First-principles data

[LAK with a full core hole on r²SCAN geometries] low-density amorphous InGaZnO4 (5.24 g/cm³), O atom (neighbours Ga at 1.86 Å (which has 4 O), Ga at 1.87 Å (4 O), In at 2.23 Å (5 O)), pristine, quenched model 3, 1 eV broadening, energies calibrated against the measured ZnO peak (remark: such values missed their lab check; a learned potential made the glass): leading-edge position of the O K-edge XAS at σ_abs = 0.25 Mb = 532.49 eV, absorption-weighted mean photon energy ⟨E⟩ at the O K edge from 528 to 548 eV = 538.22 eV, location of the 1st of 2 maxima in the O K-edge absorption cross-section = 534.0 eV, O K-edge absorption peak energy (2nd of 2 peaks) = 535.7 eV
[r²SCAN with half a core hole] In-Ga-Zn oxide (amorphous, 1:2:1 metal atomic ratio), O atom (neighbours Ga at 1.82 Å (which has 4 O), Zn at 2.01 Å (5 O), In at 2.10 Å (6 O)), pristine, quenched model 3, 1 eV broadening, energies calibrated against the measured ZnO peak (remark: such values missed their lab check; a learned potential made the glass): leading-edge position of the O K-edge XAS at σ_abs = 0.25 Mb = 531.85 eV, absorption-weighted mean photon energy ⟨E⟩ at the O K edge from 528 to 548 eV = 538.93 eV, location of the 1st of 3 maxima in the O K-edge absorption cross-section = 536.0 eV, O K-edge absorption peak energy (2nd of 3 peaks) = 538.1 eV, energy of the 3rd of 3 peaks in the O K-edge XAS spectrum = 540.1 eV